DFT results

Sn2GeSiO8 (Cmm2), neutral O vacancy (site 1 of 4), 24-atom cell, from the pure elements by SevenNet-0 (machine-learned potential) → E_f 3.9 eV
Heusler GeLiPd2, V_Ge^{0} defect, 32-atom supercell by GGA-PBEsol → D(E) averaged from about 0.4 eV below to about 0.4 eV above E_F 0.458 states/eV per atom